Calculated properties

Task: estimate the LDA result for an isolated sheet of ScHfTe4 (P2/m, monoclinic) (3 layers).
Answer: computed bandgap energy 0.00 eV